[HSEsol] NbSi2C3 [Imm2]: calculated electronic band gap = 0.00 eV
[DFT-r2SCAN] Al2Fe3Ge [P6_3/mmc], (10-10) surface plane, film thickness 8.4 Å: calculated electronic band gap = 0.00 eV
[DFT-HSE06] Hf2NaN3 [P-3m1], substitutional strontium impurity at the sodium site (Sr_Na), 1 in every 4 substituted: calculated largest energy gap near the Fermi level = 2.171 eV, calculated energy gap between occupied and unoccupied states = 0.000 eV
[DFT-PBEsol] Co4LaB [P6/mmm], substitutional nickel impurity at the cobalt site (Ni_Co) (6-fold site), 12.5% Ni-doped: unit cell dimension a = 5.052 Å, c = 6.746 Å, average distance from the dopant site to its 6 nearest neighbors = 2.438 Å, lattice volume change on a per-atom basis = -0.064 %
[DFT-r2SCAN] ZrSi2 [Cmcm], (100) surface, 9.2 Å film: E_vac − E_F = 4.43 eV [experiment: ZrSi2 (Cmcm): work function = 3.95 eV]
[DFT-r2SCAN] Rh3Ti2, (001) thin film, ~8 Å thick: average DOS within approximately ±0.2 eV of the Fermi level = 0.976 states/eV per atom
[vdW-DF3-opt1] Li2TeCl6 [P-31m], sheet, 2 layers: electron affinity (EA) = 4.49 eV
[DFT-r2SCAN] Au2Sc2Ba2TeSe5 [Pm]: calculated electronic band gap = 0.58 eV